Relaxed structures from a DFT study of the reaction Zn(C2H5)2(g) → ZnC2H5* + C2H5* (dissociative adsorption; ZnC2H5 goes to the In rest atom and C2H5 to the In adatom) at an adatom and the nearest rest atom (bare In and bare In) on clean InN(0001)-2×2 with In adatoms

They can include metastable forms and reference structures, such as a clean host or a free molecule. Learned potentials proposed many of the starting structures, and made any amorphous part.

A slab (B3C4F9H19In51N48Zn), relaxed in r2SCAN+rVV10 with the first 45 atoms held:
135
Lattice="12.2549 0 0 -6.1275 10.6131 0 0 0 30" pbc="T T F"
F 3.507 1.156 6
F 9.5 2.459 6
F -0.753 3.46 6
F -2.62 4.693 6
F 3.373 5.997 6
F 5.375 6.998 6
F 3.507 8.231 6
F -2.754 9.535 6
F -0.753 10.536 6
B 4.085 0 6.457
B -2.042 3.538 6.457
B 4.085 7.075 6.457
H 10.213 0 6.987
H 1.021 1.769 6.987
H 7.149 1.769 6.987
H 4.085 3.538 6.987
H 1.021 5.307 6.987
H 7.149 5.307 6.987
H -2.043 7.075 6.987
H -5.106 8.844 6.987
H 1.021 8.844 6.987
N 4.085 0 7.997
N 10.213 0 7.997
N 1.021 1.769 7.997
N 7.149 1.769 7.997
N -2.042 3.538 7.997
N 4.085 3.538 7.997
N 1.021 5.307 7.997
N 7.149 5.307 7.997
N -2.043 7.075 7.997
N 4.085 7.075 7.997
N -5.106 8.844 7.997
N 1.021 8.844 7.997
In 2.042 0 8.685
In 8.17 0 8.685
In -1.021 1.769 8.685
In 5.106 1.769 8.685
In 2.042 3.538 8.685
In 8.17 3.538 8.685
In -1.021 5.307 8.685
In 5.106 5.307 8.685
In -4.085 7.075 8.685
In 2.042 7.075 8.685
In -1.021 8.844 8.685
In 5.106 8.844 8.685
N 2.024 0.007 10.84
N -1.01 1.762 10.845
N 5.109 1.778 10.84
N 2.033 3.532 10.829
N 8.162 3.549 10.846
N -1.017 5.314 10.844
N 5.123 5.304 10.844
N 8.168 7.072 10.839
N -1.005 8.833 10.844
N 5.111 8.855 10.843
N 2.044 10.602 10.835
N 2.03 7.08 10.851
In 7.154 1.77 11.53
In -2.039 3.535 11.529
In 4.078 3.546 11.532
In -2.039 7.076 11.549
In 4.087 7.077 11.521
In -2.049 10.607 11.505
In 10.217 0.004 11.554
In 1.02 1.769 11.583
In 1.022 5.303 11.553
In 7.15 5.307 11.588
In -5.106 8.849 11.552
In 1.022 8.844 11.589
N 10.217 0.007 13.705
N 1.023 1.771 13.749
N 7.157 1.767 13.673
N -2.036 3.531 13.689
N 4.065 3.552 13.671
N 1.023 5.293 13.703
N -2.038 7.08 13.701
N 4.09 7.074 13.681
N -5.105 8.854 13.701
N -2.059 10.6 13.654
N 7.151 5.309 13.772
N 1.023 8.847 13.774
In 5.092 1.767 14.332
In 8.189 0.036 14.412
In 11.222 1.771 14.439
In 2.055 3.547 14.442
In 8.191 3.503 14.4
In -1.022 5.303 14.409
In 5.068 5.299 14.407
In 2.064 7.039 14.399
In -4.067 7.113 14.409
In 5.105 8.842 14.409
In -1.06 8.861 14.413
In -4.07 10.604 14.428
N 5.092 1.767 16.41
N -1.025 5.311 16.512
N 5.101 8.84 16.512
N 8.177 0.049 16.601
N 11.214 1.769 16.615
N 8.176 3.489 16.588
N 2.077 3.556 16.615
N 5.077 5.285 16.599
N 2.068 7.038 16.581
N -4.062 7.113 16.593
N -1.051 8.874 16.608
N -4.047 10.594 16.596
In 7.162 5.31 16.956
In 1.036 8.84 16.957
In 1.02 1.765 17.147
In 10.208 -0.001 17.422
In 4.14 0.061 17.42
In 7.062 1.771 17.352
In 4.15 3.483 17.402
In 10.202 3.537 17.425
In 1.024 5.302 17.408
In -2.035 7.093 17.42
In 4.088 7.057 17.435
In -5.103 8.862 17.401
Zn 2.958 1.784 19.216
H 0.116 1.424 19.401
In -1.033 5.309 19.37
In 5.101 8.823 19.367
In 5.552 1.79 19.692
C 1.043 1.794 19.86
H 0.849 2.841 20.114
H -4.664 10.505 20.861
C 1.291 0.94 21.118
H 2.158 1.284 21.692
H 0.427 0.98 21.789
H -1.758 10.203 21.814
C 5.338 1.542 21.878
H -0.008 10.125 21.943
H 4.47 2.113 22.211
C 5.239 0.073 22.265
H 6.225 2.016 22.306
H -0.97 10.563 23.351

A slab (B3C4F9H19In51N48Zn), relaxed in r2SCAN+rVV10 with the first 45 atoms held:
135
Lattice="12.2549 0 0 -6.1275 10.6131 0 0 0 30" pbc="T T F"
F 3.507 1.156 6
F 9.5 2.459 6
F -0.753 3.46 6
F -2.62 4.693 6
F 3.373 5.997 6
F 5.375 6.998 6
F 3.507 8.231 6
F -2.754 9.535 6
F -0.753 10.536 6
B 4.085 0 6.457
B -2.042 3.538 6.457
B 4.085 7.075 6.457
H 10.213 0 6.987
H 1.021 1.769 6.987
H 7.149 1.769 6.987
H 4.085 3.538 6.987
H 1.021 5.307 6.987
H 7.149 5.307 6.987
H -2.043 7.075 6.987
H -5.106 8.844 6.987
H 1.021 8.844 6.987
N 4.085 0 7.997
N 10.213 0 7.997
N 1.021 1.769 7.997
N 7.149 1.769 7.997
N -2.042 3.538 7.997
N 4.085 3.538 7.997
N 1.021 5.307 7.997
N 7.149 5.307 7.997
N -2.043 7.075 7.997
N 4.085 7.075 7.997
N -5.106 8.844 7.997
N 1.021 8.844 7.997
In 2.042 0 8.685
In 8.17 0 8.685
In -1.021 1.769 8.685
In 5.106 1.769 8.685
In 2.042 3.538 8.685
In 8.17 3.538 8.685
In -1.021 5.307 8.685
In 5.106 5.307 8.685
In -4.085 7.075 8.685
In 2.042 7.075 8.685
In -1.021 8.844 8.685
In 5.106 8.844 8.685
N 2.029 0.003 10.837
N -1.013 1.762 10.839
N 5.109 1.777 10.841
N 2.039 3.532 10.829
N -1.016 5.311 10.844
N 5.119 5.296 10.848
N 2.027 7.077 10.849
N 8.165 7.073 10.839
N -1.013 8.84 10.849
N 5.114 8.857 10.842
N 2.045 10.611 10.838
N 8.163 3.546 10.851
In 4.074 0.005 11.524
In 7.146 1.772 11.54
In -2.036 3.53 11.532
In 4.079 3.536 11.548
In -2.041 7.073 11.541
In 4.088 7.078 11.507
In 10.221 0.006 11.556
In 1.02 1.765 11.567
In 1.022 5.297 11.553
In 7.15 5.308 11.584
In 1.021 8.847 11.571
In -5.104 8.852 11.556
N 4.061 0.014 13.682
N 10.229 0.011 13.708
N 1.019 1.761 13.713
N 7.147 1.774 13.693
N -2.024 3.522 13.698
N 4.067 3.531 13.696
N 1.024 5.28 13.708
N -2.042 7.074 13.697
N 4.086 7.077 13.665
N -5.102 8.858 13.707
N 7.151 5.312 13.769
N 1.022 8.854 13.751
In 8.198 0.037 14.391
In 5.1 1.769 14.399
In 8.199 3.512 14.391
In -1.022 5.302 14.393
In 5.06 5.302 14.388
In 2.058 7.044 14.364
In -4.071 7.116 14.405
In 5.104 8.836 14.401
In -1.061 8.866 14.37
In 2.036 0.01 14.463
In -1.001 1.765 14.462
In 2.04 3.509 14.451
N 5.11 1.785 16.51
N -1.019 5.314 16.53
N 2.041 7.052 16.542
N 5.095 8.818 16.513
N 2.033 0.003 16.609
N 8.188 0.045 16.579
N -1.01 1.754 16.619
N 2.036 3.503 16.594
N 8.208 3.526 16.583
N 5.062 5.31 16.57
N -4.053 7.11 16.6
N -1.051 8.877 16.554
In 7.137 5.316 16.941
In 1.025 8.858 16.928
In 1.026 5.279 17.285
In 4.057 0.017 17.391
In 7.153 1.793 17.381
In -2.013 3.5 17.375
In 4.063 3.547 17.398
In -2.014 7.125 17.359
In 4.047 7.052 17.427
In -5.11 8.867 17.382
In 4.095 10.607 17.372
In 1.015 1.758 17.485
In 5.119 1.74 19.371
In -1.221 5.334 19.379
In 5.093 8.803 19.371
C 1.266 1.639 19.679
H 1.724 0.651 19.802
H 2.058 2.363 19.905
Zn 1.575 5.076 19.91
H 11.528 1.124 20.402
C 0.098 1.802 20.638
H -0.319 2.813 20.612
H 3.515 5.188 21.497
C 2.476 4.875 21.636
H 0.4 1.604 21.673
H 2.499 3.804 21.863
H 1.777 6.729 22.562
C 1.814 5.657 22.772
H 0.786 5.329 22.945
H 2.353 5.534 23.718

A slab (B3C4F9H19In51N48Zn, net moment 1 μB), relaxed in r2SCAN+rVV10 with the first 45 atoms held:
135
Lattice="12.2549 0 0 -6.1275 10.6131 0 0 0 30" pbc="T T F"
F 3.507 1.156 6
F 9.5 2.459 6
F -0.753 3.46 6
F -2.62 4.693 6
F 3.373 5.997 6
F 5.375 6.998 6
F 3.507 8.231 6
F -2.754 9.535 6
F -0.753 10.536 6
B 4.085 0 6.457
B -2.042 3.538 6.457
B 4.085 7.075 6.457
H 10.213 0 6.987
H 1.021 1.769 6.987
H 7.149 1.769 6.987
H 4.085 3.538 6.987
H 1.021 5.307 6.987
H 7.149 5.307 6.987
H -2.043 7.075 6.987
H -5.106 8.844 6.987
H 1.021 8.844 6.987
N 4.085 0 7.997
N 10.213 0 7.997
N 1.021 1.769 7.997
N 7.149 1.769 7.997
N -2.042 3.538 7.997
N 4.085 3.538 7.997
N 1.021 5.307 7.997
N 7.149 5.307 7.997
N -2.043 7.075 7.997
N 4.085 7.075 7.997
N -5.106 8.844 7.997
N 1.021 8.844 7.997
In 2.042 0 8.685
In 8.17 0 8.685
In -1.021 1.769 8.685
In 5.106 1.769 8.685
In 2.042 3.538 8.685
In 8.17 3.538 8.685
In -1.021 5.307 8.685
In 5.106 5.307 8.685
In -4.085 7.075 8.685
In 2.042 7.075 8.685
In -1.021 8.844 8.685
In 5.106 8.844 8.685
N 2.031 0.002 10.839
N -1.015 1.76 10.842
N 5.11 1.779 10.839
N 2.041 3.533 10.828
N -1.017 5.311 10.844
N 5.119 5.295 10.848
N 8.164 7.072 10.84
N -1.014 8.841 10.85
N 5.114 8.857 10.847
N 2.047 10.61 10.841
N 8.162 3.547 10.852
N 2.026 7.078 10.85
In 4.078 0.008 11.522
In 7.146 1.773 11.538
In -2.038 3.532 11.529
In 4.08 3.536 11.549
In -2.042 7.073 11.539
In 4.087 7.075 11.505
In 10.221 0.005 11.562
In 1.021 1.767 11.56
In 1.021 5.296 11.55
In 7.149 5.307 11.586
In 1.02 8.848 11.571
In -5.101 8.852 11.555
N 4.067 0.019 13.68
N 10.232 0.007 13.729
N 1.022 1.767 13.708
N 7.146 1.772 13.691
N -2.026 3.524 13.695
N 4.069 3.53 13.697
N 1.02 5.281 13.706
N -2.043 7.073 13.697
N 4.082 7.071 13.668
N -5.095 8.858 13.714
N 7.148 5.308 13.775
N 1.017 8.855 13.756
In 2.045 0.022 14.448
In 8.187 0.038 14.385
In -0.993 1.779 14.448
In 5.104 1.773 14.413
In 2.042 3.515 14.446
In 8.199 3.505 14.396
In -1.025 5.303 14.395
In 5.058 5.297 14.392
In 2.051 7.043 14.359
In -4.068 7.107 14.404
In 5.111 8.821 14.38
In -1.069 8.867 14.371
N 5.122 1.79 16.52
N -1.03 5.314 16.534
N 2.021 7.052 16.543
N 5.113 8.786 16.527
N 2.045 0.03 16.598
N 8.192 0.037 16.586
N -0.999 1.764 16.621
N 2.032 3.512 16.585
N 8.203 3.513 16.583
N 5.055 5.309 16.578
N -4.059 7.105 16.606
N -1.066 8.88 16.558
In 7.134 5.299 16.936
In 1.005 8.859 16.923
In 4.12 10.591 17.219
In 1.009 5.272 17.289
In -5.072 8.893 17.326
In 4.071 0.036 17.401
In 7.157 1.788 17.446
In 4.053 3.539 17.42
In 10.228 3.506 17.388
In 4.011 7.031 17.406
In -2.016 7.122 17.372
In 1.031 1.778 17.487
In 5.107 1.779 19.405
In -1.236 5.336 19.41
In 5.191 8.669 19.387
C 1.184 1.596 19.683
H 1.651 0.611 19.799
Zn 1.545 5.046 19.915
H 1.946 2.319 19.994
H 11.393 1.051 20.233
C -0.049 1.705 20.567
H -0.461 2.717 20.573
H 3.477 5.193 21.51
H 0.175 1.436 21.605
C 2.437 4.878 21.647
H 2.467 3.814 21.901
H 1.73 6.751 22.526
C 1.764 5.684 22.759
H 0.733 5.361 22.926
H 2.29 5.582 23.714

A slab (B3C4F9H19In51N48Zn), relaxed in r2SCAN+rVV10 with the first 45 atoms held:
135
Lattice="12.2549 0 0 -6.1275 10.6131 0 0 0 30" pbc="T T F"
F 3.507 1.156 6
F 9.5 2.459 6
F -0.753 3.46 6
F -2.62 4.693 6
F 3.373 5.997 6
F 5.375 6.998 6
F 3.507 8.231 6
F -2.754 9.535 6
F -0.753 10.536 6
B 4.085 0 6.457
B -2.042 3.538 6.457
B 4.085 7.075 6.457
H 10.213 0 6.987
H 1.021 1.769 6.987
H 7.149 1.769 6.987
H 4.085 3.538 6.987
H 1.021 5.307 6.987
H 7.149 5.307 6.987
H -2.043 7.075 6.987
H -5.106 8.844 6.987
H 1.021 8.844 6.987
N 4.085 0 7.997
N 10.213 0 7.997
N 1.021 1.769 7.997
N 7.149 1.769 7.997
N -2.042 3.538 7.997
N 4.085 3.538 7.997
N 1.021 5.307 7.997
N 7.149 5.307 7.997
N -2.043 7.075 7.997
N 4.085 7.075 7.997
N -5.106 8.844 7.997
N 1.021 8.844 7.997
In 2.042 0 8.685
In 8.17 0 8.685
In -1.021 1.769 8.685
In 5.106 1.769 8.685
In 2.042 3.538 8.685
In 8.17 3.538 8.685
In -1.021 5.307 8.685
In 5.106 5.307 8.685
In -4.085 7.075 8.685
In 2.042 7.075 8.685
In -1.021 8.844 8.685
In 5.106 8.844 8.685
N 2.031 0.003 10.833
N -1.016 1.763 10.833
N 5.117 1.781 10.846
N 2.039 3.538 10.823
N -1.016 5.318 10.842
N 5.118 5.3 10.848
N 8.171 7.067 10.835
N -1.007 8.831 10.845
N 5.107 8.85 10.84
N 2.036 10.609 10.848
N 8.156 3.544 10.86
N 2.032 7.08 10.852
In 10.222 0.006 11.544
In -2.034 3.538 11.519
In 4.077 3.542 11.544
In 4.087 7.073 11.528
In -5.105 8.845 11.536
In -2.044 10.61 11.502
In 1.018 1.771 11.551
In 7.149 1.771 11.57
In 1.022 5.302 11.553
In 7.145 5.314 11.588
In -2.042 7.076 11.556
In 1.018 8.838 11.587
N -2.051 10.607 13.648
N 10.239 0.011 13.694
N 1.012 1.773 13.687
N -2.015 3.539 13.678
N 4.054 3.537 13.689
N 1.024 5.289 13.702
N -2.046 7.086 13.711
N 4.093 7.061 13.696
N -5.107 8.847 13.674
N 7.155 1.767 13.755
N 7.141 5.327 13.779
N 1.016 8.832 13.78
In 2.037 0.007 14.388
In 5.05 1.761 14.372
In 8.224 3.552 14.36
In -1.017 5.313 14.411
In 5.06 5.277 14.43
In 2.062 7.025 14.392
In -4.072 7.135 14.431
In 5.118 8.841 14.391
In -1.074 8.868 14.429
In 2.098 10.604 14.376
In -1.004 1.78 14.454
In 2.023 3.515 14.456
N 5.067 1.767 16.515
N -1.03 5.329 16.519
N 5.107 8.846 16.501
N -4.058 10.607 16.487
N 8.222 0 16.613
N -1.027 1.788 16.595
N 2.03 3.507 16.589
N 8.204 3.546 16.588
N 5.061 5.242 16.639
N 2.075 7.031 16.596
N -4.078 7.144 16.624
N -1.059 8.884 16.626
In 7.105 1.772 16.89
In 7.148 5.346 16.975
In 1.016 8.816 16.959
In 1.025 5.253 17.336
In 4.121 7.074 17.314
In 10.285 0.035 17.448
In 1.032 1.722 17.413
In -5.101 8.945 17.389
In 4.032 0.032 17.462
In -2.009 3.53 17.456
In 4.03 3.477 17.539
In -2.042 7.093 17.453
In -0.958 5.302 19.396
In 5.031 8.767 19.407
Zn 0.64 0.221 19.69
In 3.201 1.665 19.67
H 4.98 3.686 21.447
C -5.578 10.599 21.685
H 5.632 2.083 21.774
C 3.453 2.172 21.785
H -3.624 9.625 21.803
H 7.282 8.51 21.851
C 4.828 2.777 22.035
H 2.653 2.871 22.037
H 5.653 10.422 22.027
H 0.839 0.96 22.088
C -4.643 9.499 22.18
H 3.296 1.263 22.368
H 4.965 3.043 23.089
H -4.583 9.475 23.275

A slab (B3C4F9H19In51N48Zn), relaxed in r2SCAN+rVV10 with the first 45 atoms held:
135
Lattice="12.2549 0 0 -6.1275 10.6131 0 0 0 30" pbc="T T F"
F 3.507 1.156 6
F 9.5 2.459 6
F -0.753 3.46 6
F -2.62 4.693 6
F 3.373 5.997 6
F 5.375 6.998 6
F 3.507 8.231 6
F -2.754 9.535 6
F -0.753 10.536 6
B 4.085 0 6.457
B -2.042 3.538 6.457
B 4.085 7.075 6.457
H 10.213 0 6.987
H 1.021 1.769 6.987
H 7.149 1.769 6.987
H 4.085 3.538 6.987
H 1.021 5.307 6.987
H 7.149 5.307 6.987
H -2.043 7.075 6.987
H -5.106 8.844 6.987
H 1.021 8.844 6.987
N 4.085 0 7.997
N 10.213 0 7.997
N 1.021 1.769 7.997
N 7.149 1.769 7.997
N -2.042 3.538 7.997
N 4.085 3.538 7.997
N 1.021 5.307 7.997
N 7.149 5.307 7.997
N -2.043 7.075 7.997
N 4.085 7.075 7.997
N -5.106 8.844 7.997
N 1.021 8.844 7.997
In 2.042 0 8.685
In 8.17 0 8.685
In -1.021 1.769 8.685
In 5.106 1.769 8.685
In 2.042 3.538 8.685
In 8.17 3.538 8.685
In -1.021 5.307 8.685
In 5.106 5.307 8.685
In -4.085 7.075 8.685
In 2.042 7.075 8.685
In -1.021 8.844 8.685
In 5.106 8.844 8.685
N 2.024 0.007 10.84
N -1.01 1.762 10.845
N 5.109 1.778 10.84
N 2.033 3.532 10.829
N 8.162 3.549 10.846
N -1.017 5.314 10.844
N 5.122 5.303 10.844
N 8.168 7.072 10.839
N -1.005 8.833 10.844
N 5.11 8.855 10.843
N 2.044 10.602 10.835
N 2.03 7.079 10.851
In 7.154 1.77 11.53
In -2.039 3.535 11.528
In 4.078 3.546 11.532
In -2.039 7.076 11.549
In 4.087 7.077 11.521
In -2.049 10.607 11.505
In 10.216 0.004 11.555
In 1.02 1.769 11.583
In 1.021 5.303 11.553
In 7.15 5.307 11.587
In -5.107 8.849 11.551
In 1.022 8.843 11.588
N 10.216 0.008 13.706
N 7.157 1.767 13.673
N -2.036 3.531 13.689
N 4.065 3.551 13.672
N 1.023 5.292 13.703
N -2.038 7.08 13.702
N 4.09 7.073 13.681
N -5.106 8.854 13.7
N -2.058 10.601 13.653
N 1.022 1.772 13.75
N 7.15 5.307 13.771
N 1.023 8.846 13.773
In 5.093 1.767 14.334
In 8.188 0.035 14.413
In 11.221 1.772 14.44
In 2.055 3.547 14.444
In 8.192 3.503 14.4
In -1.022 5.303 14.409
In 5.068 5.299 14.407
In 2.063 7.039 14.399
In -4.069 7.113 14.406
In 5.104 8.842 14.409
In -1.059 8.862 14.41
In -4.07 10.603 14.426
N 5.093 1.767 16.412
N -1.025 5.311 16.513
N 5.101 8.84 16.511
N 8.175 0.048 16.602
N 11.213 1.771 16.615
N 8.178 3.487 16.588
N 2.078 3.555 16.617
N 5.077 5.284 16.599
N 2.069 7.036 16.582
N -4.066 7.113 16.589
N -1.049 8.876 16.605
N -4.046 10.593 16.594
In 7.162 5.307 16.955
In 1.038 8.837 16.96
In 1.019 1.763 17.143
In 10.207 0 17.422
In 4.141 0.062 17.421
In 7.063 1.771 17.356
In 4.148 3.482 17.405
In 10.202 3.537 17.435
In 1.024 5.301 17.412
In -2.038 7.096 17.403
In 4.09 7.056 17.434
In -5.104 8.862 17.401
Zn 2.954 1.764 19.219
H 0.121 1.381 19.386
In -1.038 5.332 19.369
In 5.1 8.824 19.367
In 5.549 1.833 19.692
C 1.036 1.766 19.857
H 0.823 2.808 20.11
H -4.651 10.481 20.859
C 1.277 0.911 21.116
H 2.124 1.272 21.71
H 0.398 0.929 21.768
H -1.697 10.188 21.784
C 5.35 1.551 21.875
H 0.054 10.153 21.905
C 5.289 0.074 22.239
H 4.47 2.097 22.22
H 6.228 2.037 22.304
H -0.913 10.545 23.323

A slab (B3C4F9H19In51N48Zn), relaxed in r2SCAN+rVV10 with the first 45 atoms held:
135
Lattice="12.2549 0 0 -6.1275 10.6131 0 0 0 30" pbc="T T F"
F 3.507 1.156 6
F 9.5 2.459 6
F -0.753 3.46 6
F -2.62 4.693 6
F 3.373 5.997 6
F 5.375 6.998 6
F 3.507 8.231 6
F -2.754 9.535 6
F -0.753 10.536 6
B 4.085 0 6.457
B -2.042 3.538 6.457
B 4.085 7.075 6.457
H 10.213 0 6.987
H 1.021 1.769 6.987
H 7.149 1.769 6.987
H 4.085 3.538 6.987
H 1.021 5.307 6.987
H 7.149 5.307 6.987
H -2.043 7.075 6.987
H -5.106 8.844 6.987
H 1.021 8.844 6.987
N 4.085 0 7.997
N 10.213 0 7.997
N 1.021 1.769 7.997
N 7.149 1.769 7.997
N -2.042 3.538 7.997
N 4.085 3.538 7.997
N 1.021 5.307 7.997
N 7.149 5.307 7.997
N -2.043 7.075 7.997
N 4.085 7.075 7.997
N -5.106 8.844 7.997
N 1.021 8.844 7.997
In 2.042 0 8.685
In 8.17 0 8.685
In -1.021 1.769 8.685
In 5.106 1.769 8.685
In 2.042 3.538 8.685
In 8.17 3.538 8.685
In -1.021 5.307 8.685
In 5.106 5.307 8.685
In -4.085 7.075 8.685
In 2.042 7.075 8.685
In -1.021 8.844 8.685
In 5.106 8.844 8.685
N 2.024 0.007 10.84
N -1.011 1.762 10.845
N 5.109 1.778 10.84
N 2.033 3.532 10.829
N 8.162 3.549 10.846
N -1.017 5.314 10.844
N 5.122 5.303 10.844
N 8.167 7.072 10.84
N -1.005 8.833 10.844
N 5.11 8.855 10.843
N 2.044 10.603 10.835
N 2.03 7.079 10.85
In 7.154 1.77 11.531
In -2.039 3.535 11.529
In 4.078 3.546 11.532
In -2.04 7.076 11.549
In 4.087 7.077 11.522
In -2.05 10.607 11.504
In 10.217 0.004 11.555
In 1.02 1.769 11.583
In 1.021 5.303 11.552
In 7.149 5.307 11.588
In -5.107 8.85 11.551
In 1.022 8.844 11.588
N 10.216 0.008 13.706
N 7.157 1.767 13.674
N -2.036 3.531 13.689
N 4.065 3.552 13.672
N 1.023 5.293 13.703
N -2.039 7.08 13.702
N 4.09 7.073 13.682
N -5.106 8.854 13.7
N -2.059 10.601 13.652
N 1.022 1.771 13.751
N 7.15 5.307 13.772
N 1.023 8.847 13.772
In 5.092 1.767 14.334
In 8.188 0.035 14.413
In 11.221 1.772 14.441
In 2.054 3.548 14.443
In 8.192 3.502 14.402
In -1.023 5.303 14.408
In 5.068 5.298 14.408
In 2.063 7.039 14.399
In -4.07 7.113 14.405
In 5.104 8.842 14.409
In -1.059 8.862 14.408
In -4.07 10.603 14.427
N 5.091 1.766 16.412
N -1.025 5.311 16.513
N 5.101 8.839 16.511
N 8.177 0.048 16.601
N 11.212 1.771 16.616
N 8.178 3.487 16.591
N 2.077 3.556 16.616
N 5.077 5.283 16.601
N 2.068 7.036 16.581
N -4.067 7.113 16.589
N -1.05 8.876 16.602
N -4.046 10.593 16.595
In 7.163 5.307 16.957
In 1.037 8.838 16.959
In 1.019 1.763 17.142
In 10.209 -0.001 17.423
In 4.139 0.059 17.424
In 7.063 1.77 17.354
In 4.149 3.481 17.402
In 10.203 3.538 17.439
In 1.024 5.301 17.413
In -2.037 7.095 17.395
In 4.088 7.056 17.433
In -5.105 8.863 17.403
Zn 2.953 1.792 19.22
H 0.124 1.375 19.378
In -1.038 5.339 19.37
In 5.099 8.82 19.367
In 5.549 1.768 19.692
C 1.032 1.775 19.85
H 0.804 2.816 20.094
H -4.64 10.503 20.871
C 1.275 0.933 21.117
H 2.114 1.309 21.712
H 0.392 0.949 21.765
H -0.116 9.997 21.829
H -1.861 10.175 21.758
C 5.338 1.456 21.87
H 4.5 2.053 22.233
C -0.954 10.592 22.201
H 6.25 1.87 22.306
H -1.011 10.428 23.283

A slab (B3C4F9H19In51N48Zn), relaxed in r2SCAN+rVV10 with the first 45 atoms held:
135
Lattice="12.2549 0 0 -6.1275 10.6131 0 0 0 30" pbc="T T F"
F 3.507 1.156 6
F 9.5 2.459 6
F -0.753 3.46 6
F -2.62 4.693 6
F 3.373 5.997 6
F 5.375 6.998 6
F 3.507 8.231 6
F -2.754 9.535 6
F -0.753 10.536 6
B 4.085 0 6.457
B -2.042 3.538 6.457
B 4.085 7.075 6.457
H 10.213 0 6.987
H 1.021 1.769 6.987
H 7.149 1.769 6.987
H 4.085 3.538 6.987
H 1.021 5.307 6.987
H 7.149 5.307 6.987
H -2.043 7.075 6.987
H -5.106 8.844 6.987
H 1.021 8.844 6.987
N 4.085 0 7.997
N 10.213 0 7.997
N 1.021 1.769 7.997
N 7.149 1.769 7.997
N -2.042 3.538 7.997
N 4.085 3.538 7.997
N 1.021 5.307 7.997
N 7.149 5.307 7.997
N -2.043 7.075 7.997
N 4.085 7.075 7.997
N -5.106 8.844 7.997
N 1.021 8.844 7.997
In 2.042 0 8.685
In 8.17 0 8.685
In -1.021 1.769 8.685
In 5.106 1.769 8.685
In 2.042 3.538 8.685
In 8.17 3.538 8.685
In -1.021 5.307 8.685
In 5.106 5.307 8.685
In -4.085 7.075 8.685
In 2.042 7.075 8.685
In -1.021 8.844 8.685
In 5.106 8.844 8.685
N 2.031 0.006 10.845
N -1.01 1.761 10.844
N 5.111 1.777 10.841
N 2.04 3.533 10.833
N 8.158 3.544 10.847
N -1.017 5.315 10.84
N 5.119 5.299 10.848
N 2.03 7.082 10.847
N 8.166 7.071 10.837
N -1.009 8.839 10.847
N 5.112 8.853 10.84
N 2.04 10.607 10.837
In 4.083 0.002 11.523
In 10.216 0.001 11.545
In 7.148 1.769 11.545
In -2.041 3.537 11.518
In 4.084 3.537 11.545
In 1.021 5.306 11.544
In -2.042 7.077 11.545
In 4.086 7.076 11.518
In -5.106 8.847 11.548
In 1.021 1.769 11.579
In 7.15 5.306 11.584
In 1.021 8.843 11.583
N 4.08 0.006 13.682
N 10.217 -0.001 13.695
N 1.022 1.773 13.748
N 7.149 1.765 13.698
N -2.039 3.536 13.676
N 4.079 3.535 13.695
N 1.021 5.302 13.693
N -2.044 7.079 13.694
N 4.087 7.076 13.679
N -5.106 8.849 13.699
N 7.154 5.307 13.766
N 1.021 8.843 13.764
In 8.192 0.024 14.403
In 5.103 1.767 14.407
In 11.21 1.773 14.409
In 8.196 3.506 14.402
In 2.052 3.56 14.419
In -1.024 5.304 14.402
In 5.074 5.305 14.392
In 2.061 7.042 14.401
In -4.069 7.109 14.412
In 5.106 8.841 14.407
In -1.058 8.853 14.403
In -4.073 10.598 14.42
N 5.107 1.766 16.518
N -1.023 5.306 16.504
N 5.115 8.834 16.518
N 8.201 0.015 16.587
N 11.197 1.774 16.582
N 8.194 3.496 16.589
N 2.055 3.574 16.592
N 5.078 5.295 16.577
N 2.067 7.037 16.587
N -4.071 7.112 16.598
N -1.059 8.86 16.589
N -4.074 10.601 16.595
In 1.011 1.783 17.049
In 7.158 5.301 16.958
In 1.02 8.834 16.962
In 4.079 0.01 17.444
In 10.231 0.002 17.402
In 7.158 1.747 17.389
In -2.035 3.536 17.439
In 4.077 3.535 17.395
In 1.012 5.308 17.429
In -2.036 7.079 17.392
In 4.095 7.056 17.401
In -5.102 8.857 17.427
H 0.389 1.134 19.245
H 1.878 2.197 19.19
In 5.169 1.829 19.397
In -1.054 5.338 19.384
In 5.051 8.814 19.39
C 1.288 1.479 19.788
Zn -3.696 10.498 20.116
H -0.875 9.028 20.351
H -3.195 8.088 20.652
H 0.215 3.087 20.824
C 0.823 2.201 21.051
C -2.905 9.027 21.135
C -1.391 9.076 21.315
H 1.677 2.538 21.644
H 0.219 1.542 21.679
H -1.064 10 21.804
H -1.016 8.243 21.922
H -3.401 9.03 22.114
